Computed values

γ-InSe (R3m) with Br on 6.25% of the Se sites (1.1×10²¹ cm⁻³), bulk layered crystal, periodic array of neutral dopants, site beside 3 In (in its layer's upper half, along z), at the undoped r2SCAN+rVV10 lattice, site symmetry 3m
functional: r²SCAN+rVV10
remark: not checked against measurements; another form is close in energy, and other methods may prefer it
average bond length around Br: 2.908 angstrom
shift of Br away from its nominal lattice site: 0.20 angstrom
magnetic moment per impurity atom: 0.84 μB
mean NN distance d_NN of the replaced atom (undoped host): 2.645 angstrom
average relative change in lattice parameter for an unconstrained cell: 0.143 %
(c − c₀)/c₀ expected on cell optimisation: 0.230 %

2H-WSe2 (P63/mmc) with Br on 1% of the Se sites (3.2×10²⁰ cm⁻³), bulk layered crystal, periodic array of neutral dopants, at the undoped r2SCAN+rVV10 lattice, site symmetry 3m
functional: r²SCAN+rVV10
remark: not checked against measurements
average bond length around Br: 2.614 angstrom
shift of Br away from its nominal lattice site: 0.09 angstrom
mean NN distance d_NN of the replaced atom (undoped host): 2.533 angstrom

Br-doped HfS₂ (P3̅m1), 1.04% Br_S, 3.1×10²⁰ cm⁻³, bulk, supercell model with neutral dopants, fixed undoped r2SCAN+rVV10 lattice, Wyckoff site symmetry 3m
functional: r²SCAN+rVV10
remark: not checked against measurements
average bond length around Br: 2.806 angstrom
shift of Br away from its nominal lattice site: 0.17 angstrom
mean NN distance d_NN of the replaced atom (undoped host): 2.539 angstrom